Simulation summary

1. InGaZnO<sub>4</sub> (amorphous), Ga atom (bonded to 6 O at 1.92 to 2.09 Å), defect-free, quenched sample 4: r2SCAN (remark: such values missed their lab check; a learned potential made the glass) C_Q (e²qQ/h) of ⁷¹Ga 13.6 MHz, quadrupolar asymmetry parameter η<sub>Q</sub> 0.40